formula	system	theory	remark	⁷¹Ga C_Q [MHz]	η_Q
low-density amorphous InGaZnO₄ (5.24 g/cm³)	Ga atom (neighbours O at 1.91, 1.92, 1.95 and 2.12 Å; H at 1.57 Å; nearest metal Zn at 2.89 Å; 1.57 Å from the defect) at an O vacancy holding one H (charge -1; as H on metal; the missing O was bonded to 2 Ga and 1 Zn; nearest metals Zn at 1.5 Å, Ga at 1.7 Å, Ga at 2.1 Å, In at 3.3 Å and In at 3.8 Å)	HSE06 on r²SCAN geometries	such values missed their lab check; a learned potential made the glass; metals trap two of the electrons, and in HSE06 such forms are almost never as stable as charge +1	-17.5	0.61